When B<sub>4</sub>EuNi<sub>4</sub>Sc (space group P4mm) is calculated with PBE+U, the net magnetization is 0.70 μB per atom.
When Co<sub>6</sub>Fe<sub>6</sub>NiPt (space group P4mm) (under 4 GPa) is calculated with DFT (LDA), the net magnetization is 1.96 μB per atom.
When GdRu<sub>2</sub> (space group Fd-3m) (ε<sub>biax</sub> = +2.4% in the (001) plane, all other strains zero) is calculated with WC, the net magnetization is 2.23 μB per atom. Measurements on unstrained GdRu2 (MgZn2 type, P63/mmc) find a saturation moment per atom of 2.1 μB (0 K).
We ran PBE+U on Ba<sub>3</sub>MnO<sub>9</sub>V<sub>2</sub> (space group P6<sub>3</sub>/mmc) and found that its net magnetization is 0.33 μB per atom.
When CCrLiO<sub>4</sub> (space group Pnma) is calculated with DFT-r2SCAN, the net magnetization is 0.43 μB per atom.
We ran LDA (VWN) on H<sub>3</sub>KMn (space group Pm-3m) and found that its net magnetization is 0.77 μB per atom.
When Ag<sub>3</sub>Mn (space group Pmm2) is calculated with DFT-r2SCAN, the net magnetization is 1.07 μB per atom.
When EuMn<sub>2</sub>Sb<sub>2</sub> (space group P3m1) (under 6 GPa) is calculated with DFT-r2SCAN, the net magnetization is 1.40 μB per atom.
We ran DFT-PBE on Co<sub>3</sub>Fe<sub>2</sub>Ni<sub>3</sub> (space group P4mm) and found that its net magnetization is 1.48 μB per atom.
When Ba<sub>2</sub>FeHgS<sub>4</sub> (space group P4/mmm) (-1% equibiaxial strain in (110)) is calculated with DFT-PBE, the net magnetization is 0.40 μB per atom.
When CoCuRu (space group P3m1) is calculated with DFT-PBE, the net magnetization is 0.48 μB per atom.
We ran DFT-PBE on Pb2MnZnO4 (space group P4/mmm) (remark: not the ground state) and found that its net magnetization is 0.00 μB per atom.